DFT results

## MgCdSi2Sb3P (P1)
HISS+SOC results
remark: doubtful: it includes the strain energy of another functional's geometry
alloy formation enthalpy from the I-4 parent compounds MgCdSi2P4 and MgCdSi2Sb4: 26.61 meV per atom